Calculated properties

Pca2₁ HfO2 with 3.12% Be on cation sites, compensated by vacancies on 1.56% of O sites, (001) film at +2% biaxial strain, one quasi-random Hf31BeO63 cell, single domain, axis 1 the long one and 3 along the polarization as counted from fluorite; DFT (r2SCAN) (remark: not checked against measurements); elastic constant C44: 84 GPa; elastic constant C55: 50 GPa; elastic constant C66: 97 GPa